coesite (SiO2) (space group C2/c), -4.5% biaxial strain in the (001) plane by non-SCC DFTB (tight binding) → strain energy 26.23 meV/atom, average in-plane stress (tensile positive) -9.144 GPa